compound	system	functional	remark	core-level Hf 4f7/2 binding energy (from the vacuum level of the adsorbate-free surface, calibrated to one measured line) [eV]
amorphous HfO<sub>2</sub> surface with F at an areal density of 6.7 atoms/nm²	surface Hf atom (bonded to 6 O, and to F of the adsorbate; 4.0 Å below the adsorbate-free surface's top heavy atom) beside reacted ClF3 (split into ClF2 (on Hf) and F (on Hf)), 0.84 nm⁻² coverage	HSE06 ΔSCF on r²SCAN+rVV10 geometries	its lab check passed, but had no case like this; one small patch, and a learned potential made the glass; the surface is metastable, as it has a lower form; its calibration, in a metal, may not carry over; other products may be lower; less sure for a transition metal in a compound	21.88